Computed values

- BaCaV₂O₇ (barium calcium vanadium oxide) [Pnma]: r2SCAN+rVV10 bulk modulus B 59 GPa
- MnFe3Co4 [Im-3m]: r2SCAN D_calc 8.27 g cm⁻³, energy above the convex hull of competing phases -2 meV per atom, cohesion energy 4.75 eV per atom, Fermi-level density of states 0.17 per eV per atom
- Zr-Pt-Pb compound Zr₆PtPb [Pm3̄]: r2SCAN ρ_ph(300 K) along the best-conducting direction (r2SCAN) 80.61 uOhm cm, resistivity ratio of the least conductive to the most conductive direction at the r2SCAN level 1.00, electrical resistivity due to phonon scattering at 77 K, calculated with Ziman's formula and the r2SCAN functional 14.41 uOhm cm, r2SCAN phonon-limited TCR at room temperature 0.353 % per K, Drude momentum relaxation time at room temperature calculated with r²SCAN 6.1 fs, r2SCAN plasma frequency 3.16 eV
- LuCuO₃ (lutetium copper oxide) [Ama2]: r2SCAN+U with independent particles and r2SCAN+U's gap spread in the absorption edge across light polarizations 0.06 eV, high-frequency dielectric constant ε_∞ in the independent-particle approximation 7.80, optical absorption coefficient α at 589 nm 34.50 per μm, theoretical maximum solar cell efficiency for a film 50 nm thick 14.9 %
- CoRh2 [Cm]: r2SCAN highest magnetic moment on any atom 2.25 Bohr magnetons, magnetisation μ_0M 0.98 T, magnitude of the spin polarisation P at the Fermi energy 8 %, energy gain of the FM state over the most stable alternative spin configuration 35 meV per magnetic atom
- ZrHI3 [Ima2]: rev-vdW-DF2 E_f -0.77 eV per atom
- KWO3 [Pm-3m]: r2SCAN+rVV10 D_calc 7.50 g cm⁻³, energy above the convex hull of competing phases -23 meV per atom, cohesion energy 5.96 eV per atom, Fermi-level density of states 0.19 per eV per atom
- Sr2AgInP2H2 [P21/m]: r2SCAN calculated direct band gap 0.63 eV